First-principles data

Pb6S2TeSe3 in Amm2 by TASK → calculated E_g 1.29 eV
AuRh2Ge in P4/mmm, on the lattice of Rh2CuGe by r²SCAN → mean NN distance 2.574 Å, mean distance d_avg of the 8 nearest atoms from the Au site 2.574 Å
ordered Ti2Se0.5S0.5 in P-6m2 by SOGGA (remark: doubtful: the average over energy may be far from the value at the Fermi level itself, and can even change the other way) → DOS within ~0.2 eV of E_F 0.613 states/eV per atom
ordered BeTe0.25S0.75 in Pm by MACE-MPA-0+D3(BJ) (machine-learned potential) → average volume per atom 17.5 Å3/atom
AgMgRbTe2 in I-4m2, on the lattice of CsMgAgTe2 by GGA-PBEsol → calculated E_g 1.37 eV
As2OSeS in P1, -0.8% biaxial strain in the (010) plane by HSE06+D3(BJ) → calculated E_g 1.26 eV
IrLaBa in P3m1 by TPSS → calculated E_g 0.00 eV
ordered KAuI0.5Cl1.5 in Cm by r²SCAN → electron effective mass m* 0.49 mₑ
YInW2O8 in P-3m1 by HSE → enthalpy of formation -2.36 eV/atom
Pt2NaS3 in R-3m by LDA → electron effective mass m* 0.37 mₑ
NaAlHfPbO6 in R3 by MACE-MPA-0+D3(BJ) (machine-learned potential) → ω_max(Γ) of the simulation cell 716.2 cm^-1, NaAlPb2O6–NaAlHf2O6 mixing energy (R3 endmembers as reference) 5.677 meV atom⁻¹
CdEr3N in Pm-3m by MACE-MPA-0 (machine-learned potential) → bulk modulus B_0 89 GPa
ordered CdS0.75Se0.25 in I4/mmm, +2% uniaxial strain along [100] by r²SCAN → average volume per atom 21.2 Å3/atom
ordered Mg0.6Zn0.4S0.6Se0.4 in Cm by BLYP → calculated E_g 2.15 eV
Be4Te3O in P-43m by GGA-PBEsol → Hill shear modulus 46.16 GPa, VRH-averaged elastic modulus E 115.6 GPa, ω_max(Γ) of the simulation cell 552.5 cm^-1, BeTe–BeO mixing energy (F-43m endmembers as reference) 382.0 meV atom⁻¹, ν_VRH 0.252, v_L (polycrystal) 5.172 km/s
SnZn2Ca in Fm-3m by LDA (VWN)+SOC (remark: doubtful) → Fermi-surface average of v_F 6.511 10⁵ m/s
CuPt2Sc in I4/mmm by SevenNet-0 (machine-learned potential) → enthalpy of formation -0.89 eV/atom
CuAu-ordered Al0.5Ga0.5N, 1 + 1 superlattice by GGA-PBEsol → average volume per atom 10.9 Å3/atom
SnMnCd in P4/nmm by HISS (remark: not the ground state) → magnetization M 0.00 μB per atom
ordered Rb0.25K0.5Na0.25Cl in P2/m by HSE → enthalpy of formation -2.01 eV/atom
SnIn2Ni3 in P6/mmm by RPA@r2SCAN → enthalpy of formation -0.22 eV/atom
WK2O2F4 in C2/m by r2SCAN+D3(BJ)-ATM (remark: doubtful) → electron effective mass m* 6.99 mₑ
In2CdGeO6 in R3 by GGA-PBEsol (remark: doubtful) → static ε_r 14.5
ordered In0.5Al0.5As0.25Sb0.75 in P-4m2 by r²SCAN (remark: without LO-TO splitting) → highest Γ-point phonon frequency 329 cm^-1